Q: What does r2SCAN meta-GGA give for PbZnTe2 (lead zinc telluride) (space group R-3m) (P = 4 GPa)?
A: The volume is 27 Å³ per atom.